Calculated properties

Within r2SCAN meta-GGA, rhombohedral In2Mg15Sr2 (space group R-3m) is found to have a unscreened plasma energy of free electrons of 3.39 eV, a least unscreened plasma energy over polarisations of 3.20 eV, a lowest plasmon of 10.49 eV, a plasmonic quality −ε1/ε2 at 633 nm of 1.3, a sunlight absorbed by an opaque piece of 22 % and a daylight through a 10 nm film of 20 %.